{"formula": "Ca5Zn4", "sg": "#12", "xc": "r²SCAN", "bare Drude plasma energy [eV]": 3.91, "lowest principal unscreened plasma frequency [eV]": 2.40, "lowest plasmon frequency [eV]": 10.53, "plasmonic quality factor −ε1/ε2 at 633 nm": 2.0, "solar absorptance at zero transmittance [%]": 24, "luminous transmittance of a 10 nm thick film [%]": 51}
{"formula": "La2Rh2Sb", "sg": "#71", "xc": "r²SCAN", "interband part of Im ε(ω) at a photon energy of 3 eV": 20, "interband part of Im ε(ω) at a photon energy of 5 eV": 9.3}
{"formula": "Pt3Al5Si", "sg": "C2/c", "xc": "r²SCAN", "minimum platinum–silicon bond distance d_min [Å]": 2.50, "minimum platinum–aluminum bond distance d_min [Å]": 2.52}
{"formula": "LaNiAl6", "sg": "#123", "xc": "r²SCAN", "average Bader charge of La [e]": 1.30, "average Bader charge of Ni [e]": -3.18, "average Bader charge of Al [e]": 0.41}